Calculated properties

Formula & Space group & System & expt. & Method & Remark & Result \\
\hline
Be$_2$ZnHgS$_4$ (beryllium zinc mercury sulfide) & P$\bar{4}$2m & under biaxial strain of +1% in the (001) plane & - & DFT-HSE06 & - & computed smallest direct gap 2.985 eV; energy relative to the unstrained cell 1.209 meV/atom; mean in-plane stress, positive in tension 1.053 GPa \\
K2HfTeO6 & Fm-3m & +1.2% uniaxial strain along [001] & - & r²SCAN+D3(BJ) & - & static dielectric constant 16 \\
NbCdI4 & C2/m & - & - & r²SCAN+D3(BJ) & - & lowest optical phonon at the zone centre (negative if imaginary) 47.74 cm⁻¹ \\
ordered Sn$_{0.75}$Si$_{0.25}$O$_2$ & R$\bar{3}$ & - & - & M06-2X & - & computed band gap 7.1 eV \\
potassium lithium sulphate & F$\bar{4}$3m & - & - & DFT-PBEsol & - & electron effective mass 0.64 electron masses \\
BeAg2I4 & I-42m & - & - & DFT-PBEsol & - & electron effective mass 0.23 electron masses \\
Y-Pt-Zn compound Y$_2$PtZn & P4/mmm & - & - & DFT-r2SCAN & - & density 8.339 g/cm³; mean distance to the nearest neighbour 3.031 Å; lattice constant a 3.529 Å; lattice constant c 7.007 Å; mean distance from the Pt site to its 8 nearest neighbours 3.013 Å \\
Pt2PdGa & Fmmm & - & - & MACE-MPA-0 (machine-learned potential) & - & shear modulus (Hill average) 47.45 GPa; Young's modulus (Hill average) 131.0 GPa; highest zone-centre vibration of the computed cell 225.3 cm⁻¹; Poisson's ratio (Hill average) 0.381; longitudinal speed of sound in a polycrystal 4.005 km/s; transverse speed of sound in a polycrystal 1.758 km/s \\
InPS$_3$ & C2/m & - & - & optB88-vdW & doubtful: it includes the strain energy of another functional's geometry & formation energy -0.3 eV per atom \\
Zr$_3$PtS$_4$Se$_2$Te$_2$ & P1 & - & - & rVV10 & - & volume 25 Å³ per atom \\
barium metatitanate & Amm2 & [100], [001] shear strain component = +2.25% & unstrained BaTiO3 (P4mm): smallest direct gap = 3.05 eV (298 K, optical absorption) & B3PW91 & - & computed smallest direct gap 4.593 eV \\
MgGaAlS3Te & P1 & - & - & PET-OMAD-S+D3(BJ) (machine-learned potential) & - & bulk modulus 41 GPa \\